DFT results

At the LDA level, W_In in In₂Si₂O₇ (space group C2/m) (1 out of 6) (remark: doubtful: it includes the strain energy of another functional's geometry) shows a substitution energy E_sub of 2.52 eV.

At the rev-vdW-DF2 level, Hf_Fe in Ru₂FeAl (space group R-3m) (1 out of 8) (remark: doubtful: it includes the strain energy of another functional's geometry) shows a substitution energy E_sub of -1.90 eV.

At the BEEF-vdW level, sodium on the cobalt site in rhombohedral PtCoO$_2$ (space group R-3m) (substituted fraction x = 1/7) (remark: doubtful: it includes the strain energy of another functional's geometry) shows a substitution energy E_sub of 0.47 eV.

According to PBEsol, Sc_Sn in LiNbO3-type ZnSnO₃ (space group R3c) (1 out of 8) has a substitution energy E_sub of -2.91 eV.